Compound & Symmetry & System & Method & Remark & Result & experimental value \\
\hline
anatase titanium dioxide(110) slab & #141 & 6.7 Å thick layer & PBEsol & - & E$_{vac}$ − E$_{VBM}$ 6.5 eV & TiO2 (anatase, I41/amd): ionisation energy = 7.3 eV (valence band maximum relative to vacuum) \\
MoRu & P-6m2 & (11-20) surface, 8.3 Å film & SevenNet-l3i5 (machine-learned potential) & - & surface energy 2.6 J m⁻² & - \\
Ga5AlN6 & P31m & (10-10) surface, 14.4 Å film & HSE06@PBE & - & calculated smallest direct gap 3.195 eV & - \\
Al2NP & R3m & (11-20) surface, 5.2 Å film & HSE06 & - & CBM depth below vacuum 4.1 eV & - \\
hexagonal Ni$_{2}$SSe(11$\bar{2}$0) slab & #187 & 7.1 Å thick layer & PBEsol & - & D(E) averaged from about 0.2 eV below to about 0.2 eV above E$_{F}$ 1.055 states/eV per atom & - \\
orthorhombic CuSScTe & #25 & Pb$_{Sc}$, 1 in every 8 substituted & PBEsol & - & calculated HOMO-LUMO gap 0.000 eV & - \\
tetragonal InN$_{3}$ScY(110) slab & #107 & 9.4 Å thick layer & r2SCAN+rVV10 & - & calculated band gap 1.2 eV & - \\
monoclinic CN$_{3}$Ti$_{4}$(010) slab & #12 & 6.0 Å thick layer & r²SCAN & - & vacuum work function 3.5 eV & - \\
rock salt yttrium antimonide & - & - & PET-OMat-S (machine-learned potential) & - & formation energy per atom -1.2 eV per atom & formation enthalpy = -1.08 eV/atom (NaCl type) \\
tetragonal AlGaP$_{2}$ & #115 & - & r²SCAN & - & mass density 3.229 g cm⁻³; mean nearest-neighbor separation 2.365 Å; average nearest-neighbor distance around Al (CN = 4) 2.365 Å; average nearest-neighbor distance around Ga (CN = 4) 2.368 Å & - \\
rock-salt TiC & Fm-3m & (001) surface, 8.6 Å film & PBE & - & D(E) averaged from about 0.2 eV below to about 0.2 eV above E$_{F}$ 0.155 states/eV per atom & - \\
Al4GeO8 & C2/m & (001) surface, 15.1 Å film & HSE06@PBE & - & calculated band gap 3.9 eV & - \\
YCl & R-3m & - & LDA (VWN) & - & D(E) averaged from about 0.2 eV below to about 0.2 eV above E$_{F}$ 1.760 states/eV per atom; mean carrier speed at the Fermi energy 0.894 10⁵ m/s & - \\
TlPb & R-3m & - & LDA & - & volume per atom 28 Å³/atom & - \\
orthorhombic Ge$_{2}$SSe & #26 & 2D sheet, number of layers: 1 & HSE06 & doubtful & CBM depth below vacuum 3.1 eV & - \\
tetragonal silica & #140 & B$_{Si}$, 1 in every 8 substituted & mBJ & - & net spin magnetic moment per cell 1 Bohr magnetons; max. atomic spin moment m$_{s}$ 0.257 Bohr magnetons & - \\
monoclinic NiO$_{3}$P & #12 & 2D sheet, 2-layer slab & rev-vdW-DF2 & not the ground state & energy of cleavage 0.4 J m⁻² & - \\
rhombohedral Al$_{3}$GaO$_{6}$ & #146 & Sn$_{Al}$ (site 2 of 3), 16.7% Sn substitution & PBEsol+D3(BJ) & doubtful & net spin magnetic moment per cell 0.440 Bohr magnetons; max. atomic spin moment m$_{s}$ 0.126 Bohr magnetons & - \\
hcp Ni & P63/mmc & (10-10) surface, 8.6 Å film & r²SCAN & - & net spin moment 0.8 Bohr magnetons per atom & - \\
orthorhombic Hg$_{2}$K(110) slab & #74 & 6.7 Å thick layer & PBE & - & vacuum work function 2.8 eV & - \\
trigonal F$_{6}$TiTl$_{2}$ & #164 & - & HSE06 & - & calculated band gap 4.9 eV & - \\
orthorhombic AgCoFe$_{2}$(110) slab & #47 & 4.3 Å thick layer & PBE & - & mean nearest-neighbor separation 2.416 Å; extent of the slab's atomic coordinates along the surface normal 3.047 Å; shortest interatomic contact 2.306 Å & - \\
tetragonal AlGa$_{2}$P$_{3}$(100) slab & #119 & 5.8 Å thick layer & HSE06@PBE & - & E$_{vac}$ − E$_{VBM}$ 6.0 eV & - \\
BAlAs2 & P-4m2 & neutral As vacancy, 32-atom cell, from the pure elements & revPBE+D3(BJ) & doubtful: it includes the strain energy of another functional's geometry & E$_{f}$ 3.0 eV & - \\